Simulation summary

| Crystal | Symmetry | Case | Method | Remark | Result |
|---|---|---|---|---|---|
| intermetallic Ca2RhPdSn4 | Amm2, #38 | Mn-on-Rh substitution (MnRh), 1 in 4 | r2SCAN meta-GGA | - | density of states within about 0.4 eV of the Fermi level 0.376 states/eV per atom; spin polarisation near the Fermi level -7.08 %; net spin moment of the cell 3.708 μB; largest spin moment on one atom 3.963 μB |
| intermetallic CsRbPb2Bi2 | Imm2, #44 | (010) surface, 10.5 Å film | DFT (PBEsol) | - | surface energy 0.23 J/m2 |
| intermetallic Sr3Ni3Ga4 | R3m, #160 | (11-20) surface, 5.1 Å film | r2SCAN+rVV10 | - | density of states within about 0.2 eV of the Fermi level 0.879 states/eV per atom |
| Ga2PSb | - | (010) film, about 7 Å thick ({11-20} on the underlying hexagonal axes) | r2SCAN meta-GGA | doubtful | density of states within about 0.2 eV of the Fermi level 0.373 states/eV per atom |
| As2S2Se | P21/c | - | rVV10 | doubtful: it relaxed to a cell whose proportions differ from the given one's by over 8% | hole mass (harmonic mean over directions) 0.698 m_e |
| Pb2CdSnTe4 | P2/m | - | DFT (PBEsol) | - | computed gap between filled and empty levels 0.000 eV |
| magnesium tin zinc oxide (Mg2SnZnO4) | Pm, #6 | - | PBE0 | - | computed widest gap near the Fermi level 2.766 eV; computed gap between filled and empty levels 2.766 eV |
| Ag12GaSn3 | P4/mmm | neutral Ag vacancy (site 5 of 5), 32-atom cell | r2SCAN meta-GGA | - | density of states within about 0.4 eV of the Fermi level 0.316 states/eV per atom |
| SnPbSSe | Pm, #6 | isolated sheet, 1 layer | r2SCAN meta-GGA | doubtful | ionization energy 5.14 eV |
| lithium lead oxide (Li2PbO3) | C2/c, #15 | (010) surface, 13.9 Å film | DFT-LDA | - | electron affinity 4.55 eV |
| terbium iridium boride (TbIr3B2) | P6/mmm, #191 | - | DFT (PBEsol) | - | lattice constant a 5.418 Å; lattice constant c 3.107 Å |
| HgAg2SiSTe3 | Cm, #8 | - | DFT (PBEsol) | - | volume 28.1 Å³/atom |